Simulation summary

Ta2W2S7Te (space group P1, #1), neutral missing Ta atom (4-fold site), 24-atom cell by r²SCAN+D3(BJ) => mean outward relaxation of the nearest neighbours around the defect -0.117 Å, largest host-atom relaxation distance 0.240 Å
MgCd2Zn4S7 (space group Cm, #8), neutral missing S atom (site 1 of 7), 28-atom cell by HSE06 => mean outward relaxation of the nearest neighbours around the defect -0.140 Å, largest host-atom relaxation distance 0.569 Å
Sc2Zr2BiAs (space group I4mm, #107), neutral missing Sc atom (9-fold site), 30-atom cell by r2SCAN => mean outward relaxation of the nearest neighbours around the defect 0.003 Å, largest host-atom relaxation distance 0.119 Å
Mo3ReS6Se2 (space group Pmm2, #25), neutral missing Mo atom (next to 2 S and 4 Se), 24-atom cell by r²SCAN+D3(BJ) => mean outward relaxation of the nearest neighbours around the defect -0.068 Å, largest host-atom relaxation distance 0.137 Å
Y2Ir3AuSi4 (space group C222, #21), neutral missing Au atom, 40-atom cell by PBEsol => mean outward relaxation of the nearest neighbours around the defect -0.211 Å, largest host-atom relaxation distance 0.219 Å
Sc2RuNi (space group Fm-3m), neutral Ni-on-Ru antisite, 32-atom cell by r2SCAN => mean outward relaxation of the nearest neighbours around the defect 0.000 Å, largest host-atom relaxation distance 0.006 Å
SrCo2N2 (space group I4/mcm, #140), neutral missing Sr atom, 30-atom cell by r2SCAN => mean outward relaxation of the nearest neighbours around the defect 0.024 Å, largest host-atom relaxation distance 0.047 Å
Pt2AuCu9 (space group P4/mmm, #123), neutral Cu-on-Au antisite, 48-atom cell by r2SCAN => mean outward relaxation of the nearest neighbours around the defect -0.059 Å, largest host-atom relaxation distance 0.065 Å
Ba7Al10 (space group R-3m, #166), neutral missing Ba atom (13-fold site), 34-atom cell by r2SCAN => mean outward relaxation of the nearest neighbours around the defect -0.034 Å, largest host-atom relaxation distance 0.276 Å
ScCoCuSn (space group F-43m, #216), neutral Sn-on-Sc antisite, 32-atom cell by r2SCAN => mean outward relaxation of the nearest neighbours around the defect -0.072 Å, largest host-atom relaxation distance 0.092 Å
CuNiIrS4 (space group Imma, #74), neutral missing Cu atom, 28-atom cell by PBEsol => mean outward relaxation of the nearest neighbours around the defect 0.027 Å, largest host-atom relaxation distance 0.081 Å
BaSrPdAg (space group F-43m, #216), neutral missing Ag atom, 32-atom cell by r2SCAN => mean outward relaxation of the nearest neighbours around the defect -0.019 Å, largest host-atom relaxation distance 0.101 Å
Ru3PtAl4 (space group R-3m, #166), neutral Al-on-Ru antisite (8-fold site), 32-atom cell by r2SCAN => mean outward relaxation of the nearest neighbours around the defect 0.111 Å, largest host-atom relaxation distance 0.117 Å
Au8CuIn2 (space group Immm), neutral Au-on-In antisite, 33-atom cell by r2SCAN => mean outward relaxation of the nearest neighbours around the defect -0.026 Å, largest host-atom relaxation distance 0.311 Å
NbV2C2 (space group R-3m), neutral C vacancy, 35-atom cell by r2SCAN => mean outward relaxation of the nearest neighbours around the defect 0.067 Å, largest host-atom relaxation distance 0.097 Å
GaAl3P3As (space group Cm, #8), neutral missing Al atom (next to 1 As and 3 P), 32-atom cell by r2SCAN => mean outward relaxation of the nearest neighbours around the defect -0.093 Å, largest host-atom relaxation distance 0.220 Å
In3SbSe2 (space group I4/mmm), neutral In-on-Se antisite, 30-atom cell by r2SCAN => mean outward relaxation of the nearest neighbours around the defect 0.027 Å, largest host-atom relaxation distance 0.145 Å
Ga2Al2PAs3 (space group Amm2, #38), neutral missing As atom (site 1 of 2), 32-atom cell by r2SCAN => mean outward relaxation of the nearest neighbours around the defect -0.202 Å, largest host-atom relaxation distance 0.599 Å
Ca2Ga7Ge (space group P-4m2, #115), neutral missing Ga atom (site 3 of 5), 30-atom cell by PBEsol => mean outward relaxation of the nearest neighbours around the defect -0.292 Å, largest host-atom relaxation distance 0.309 Å
Sc4Rh5In (space group P4/mmm, #123), neutral Sc-on-Rh antisite (next to 8 Sc), 40-atom cell by r2SCAN => mean outward relaxation of the nearest neighbours around the defect 0.097 Å, largest host-atom relaxation distance 0.098 Å
Ag6ZnSn2 (space group Immm, #71), neutral missing Ag atom (10-fold site), 27-atom cell by r2SCAN => mean outward relaxation of the nearest neighbours around the defect -0.045 Å, largest host-atom relaxation distance 0.111 Å
Hf4NbCN4 (space group Cm, #8), neutral missing N atom (site 4 of 4), 30-atom cell by r2SCAN => mean outward relaxation of the nearest neighbours around the defect 0.034 Å, largest host-atom relaxation distance 0.043 Å
Ba8Bi5Se (space group I-4, #82), neutral missing Bi atom (site 1 of 2), 28-atom cell by r2SCAN => mean outward relaxation of the nearest neighbours around the defect 0.134 Å, largest host-atom relaxation distance 0.195 Å
NbMo7 (space group R-3m, #166), neutral Mo-on-Nb antisite, 32-atom cell by r2SCAN => mean outward relaxation of the nearest neighbours around the defect -0.021 Å, largest host-atom relaxation distance 0.024 Å